DFT results

HSE06 ΔSCF predicts that an O atom (bonded to 2 Ga at 1.84 to 1.88 Å and 1 In at 2.07 Å; 4.5 Å from the defect's centre; 4.3 Å into the amorphous InGaZnO4 from the other interface) at an O vacancy (charge +2; 6.5 Å into the amorphous InGaZnO4 from the interface) in a stack of bilayer of a-HfO2 on top of a-InGaZnO4 (remark: atoms' shifts narrowly missed their lab check; one small model of the interface) has an O 1s core-level shift relative to the same atom in the defect-free structure of 0.52 eV.